Simulation summary

Crystal	Case	Method	Remark	Attacked-S Bader charge [e]	Bader charge of the leaving sulfur [e]
GeS2 glass	reaction S-S + HCl → S-Cl + H-S of one molecule with one S-S bond, at one 2.06 Å bond picked as typical, with the attacked S bonded to 1 S and 1 Ge, and the leaving S to 1 S and 1 Ge at an angle of 95° to the bond, before the molecule comes	r2SCAN+rVV10	a learned potential made the glass	-0.32	-0.32